Simulation summary

When an O atom (bonded to 3 In and 1 Zn; 3.71 Å from the defect) at an O vacancy (charge 0; the missing O was bonded to 3 In and 1 Ga; nearest metals In at 2.2 Å, Ga at 2.2 Å, In at 2.4 Å, In at 2.8 Å and In at 3.0 Å) in amorphous InGaZnO4 with a low mass density of 5.53 g cm⁻³ is calculated with HSE06 on r²SCAN geometries (remark: such values missed their lab check; a learned potential made the glass), the ¹⁷O QCC (C_Q) is -1.58 MHz.